First-principles data

| Compound | Symmetry | Theory | Mean distance from Hf to its 3 nearest neighbours [Å] | Mean distance from Zr to its 3 nearest neighbours [Å] |
|---|---|---|---|---|
| ordered Hf$_{2.5}$Zr$_{0.5}$N$_{2}$ | No. 6 | r²SCAN | 2.270 | 2.331 |